{"compound": "Ga4TeSeS2", "space_group": "Pm, no. 6", "method": "PET-OMat-S+D3(BJ) (machine-learned potential)", "remark": "without LO-TO splitting", "highest optical phonon frequency at Γ [cm-1]": 329}
{"compound": "ScCl2Br", "space_group": "C2/m, no. 12", "method": "optB88-vdW", "mean atomic volume [Å3/atom]": 26.2}
{"compound": "Ni (nickel)", "system": "(111)-oriented surface, 10.0 Å thick", "method": "DFT (PBEsol)", "density of states N(E) averaged over approximately EF ± 0.2 eV [states/eV per atom]": 1.761, "degree of spin polarisation around EF [%]": -80.90, "largest single-site spin moment (m_max) [Bohr magnetons]": 0.662}
{"compound": "Sc2CS", "space_group": "R-3m, no. 166", "system": "neutral V_S, 28-atom supercell, referenced to the pure elements", "method": "DFT (PBEsol)", "formation enthalpy [eV]": 3.87}
{"compound": "Ta4V4Pd", "space_group": "Cm, no. 8", "method": "PET-OMat-S (machine-learned potential)", "compression modulus [GPa]": 183}
{"compound": "Ga5Al3P8", "space_group": "Cm, no. 8", "method": "r2SCAN meta-GGA", "cell parameter a [Å]": 25.33, "b-axis lattice constant [Å]": 3.863, "c [Å]": 6.689}
{"compound": "CsCl-type cobalt monosilicide", "system": "Nb_Co, substituted fraction x = 1/16", "method": "HSE06 hybrid DFT", "remark": "doubtful", "substitution energy E_sub [eV]": 1.44}
{"compound": "K2ZrF6 (potassium hexafluorozirconate)", "space_group": "C2/c, no. 15", "system": "(110)-oriented surface, 11.3 Å thick", "method": "HSE06 hybrid DFT", "calculated minimum direct band gap [eV]": 8.059}
{"compound": "LiCaUF8", "space_group": "I-4", "system": "neutral He interstitial, 33-atom cell", "method": "r2SCAN meta-GGA", "net spin magnetic moment per cell [Bohr magnetons]": 3, "largest single-site spin moment (m_max) [Bohr magnetons]": 1.013}
{"compound": "Zn3Cd5SeTe7", "space_group": "Pmm2, no. 25", "method": "HSE06 hybrid DFT", "median photon energy hν for optical transitions [eV]": 5.179}
{"compound": "RbLaSe2", "space_group": "R-3m, no. 166", "method": "r2SCAN meta-GGA", "heat of formation [eV per atom]": -2.10}
{"compound": "Ta5B2Ge", "space_group": "Fmmm, no. 69", "system": "Nb_Ta (4-fold site), substituted fraction x = 1/20", "method": "HISS", "density of states N(E) averaged over approximately EF ± 0.4 eV [states/eV per atom]": 0.232}
{"compound": "TaNbAsP", "space_group": "P1, no. 1", "system": "Mo_Nb (next to 2 As and 4 P), substituted fraction x = 1/12", "method": "HSE06 hybrid DFT", "remark": "doubtful: it includes the strain energy of another functional's geometry", "substitution energy E_sub [eV]": 1.08}
{"compound": "W2MoCo3", "space_group": "Pmm2", "system": "(110) surface, 6.4 Å film", "method": "DFT (PBEsol)", "density of states N(E) averaged over approximately EF ± 0.2 eV [states/eV per atom]": 1.323}
{"compound": "KGdTe2", "space_group": "R-3m, no. 166", "method": "DFT (PBEsol)", "heat of formation [eV per atom]": -1.40}
{"compound": "Mg2Y3Au3Zn", "space_group": "Cm", "system": "neutral Au vacancy (next to 2 Mg, 6 Y and 1 Zn), 27-atom cell, from the pure elements", "method": "r2SCAN-L", "remark": "doubtful: it includes the strain energy of another functional's geometry", "formation enthalpy [eV]": 2.46}
{"compound": "K2ZnPo2", "space_group": "Ibam, no. 72", "system": "neutral V_K, supercell size: 30 atoms", "method": "DFT-LDA", "calculated widest DOS gap near the Fermi level EF [eV]": 1.095, "calculated occupied-unoccupied gap [eV]": 0.000}
{"compound": "Au4Al (010)", "space_group": "Cmmm, no. 65", "system": "4.9 Å thick", "method": "r2SCAN meta-GGA", "surface energy per unit area [J m-2]": 0.95}
{"compound": "Nb3Au (110)", "space_group": "P4/mmm, no. 123", "system": "11.9 Å thick", "method": "PET-OMAD-S (machine-learned potential)", "surface energy per unit area [J m-2]": 1.99}
{"compound": "AgAl (001)", "space_group": "Fd-3m, no. 227", "system": "10.0 Å thick", "method": "HISS", "E_vac − EF [eV]": 4.37}
{"compound": "KNbO3", "space_group": "R-3", "method": "r2SCAN meta-GGA", "calculated band gap Eg [eV]": 4.43}
{"compound": "TiPt4S10", "space_group": "P-3m1, no. 164", "system": "neutral V_Pt (site 1 of 2), 45-atom supercell, referenced to the pure elements", "method": "HSE06+D3(BJ)", "remark": "doubtful: it includes the strain energy of another functional's geometry", "formation enthalpy [eV]": 6.61}
{"compound": "Pd2Ag2Al (110)", "space_group": "I4/mmm, no. 139", "system": "8.2 Å thick", "method": "r2SCAN meta-GGA", "mean nearest-neighbour distance [Å]": 2.649, "height difference between the highest and lowest nuclei in the film [Å]": 6.318, "separation of the closest pair of atoms [Å]": 2.485}
{"compound": "HfTi2Ge2", "space_group": "P4/mbm, no. 127", "system": "neutral C_i, 30-atom supercell, referenced to the pure elements", "method": "r2SCAN meta-GGA", "formation enthalpy [eV]": 0.05}